Calculated properties

compound	symmetry	system	method	heat of formation [eV/atom]
Zn2ZrTiTe6	No. 12	-	r2SCAN+rVV10	-0.66
Y3AlSb4	No. 25	no spin	r2SCAN+rVV10	-0.97
Zr3As4	No. 129	no spin	r2SCAN+rVV10	-1.14
MnAlB3O7	No. 67	-	r2SCAN+U	-2.69
Al2AsSe5	No. 14	no spin	r2SCAN+rVV10	-0.54
WIr3Si4	No. 11	-	r2SCAN	-0.55
YCoMnF7	No. 62	-	r2SCAN+U	-3.32
CoGeNS2	No. 123	-	r2SCAN+rVV10	-0.17
Y2CoTi2N5	No. 12	-	r2SCAN	-1.57
La2MnIrN4	No. 65	-	r2SCAN	-0.96
BiIn3Te6	No. 11	-	r2SCAN+rVV10	-0.36
Mo3BN5	No. 147	-	r2SCAN	-0.64
KAgNiF6	No. 216	-	r2SCAN+U	-2.01
LiScO2	No. 141	-	r2SCAN	-3.26
MgIn3	No. 64	-	r2SCAN	-0.05
RuWO4	P-421m	-	r2SCAN+U	-1.70
Ti3Zn2N	No. 213	-	r2SCAN	-0.84
Zr2N	No. 15	no spin	r2SCAN	-1.34
Ge2WO5	No. 71	-	r2SCAN	-1.58
BaInAlSi	No. 31	-	r2SCAN	-0.42
Ba2CaMnSe4	No. 11	-	r2SCAN	-2.01
Ag3RuS8	No. 14	-	optB86b-vdW	-0.19
Mg6CoRu3	No. 155	-	r2SCAN	-0.05
Fe(CH6N3)2(SO4)2F	No. 15	-	r2SCAN+rVV10	-0.90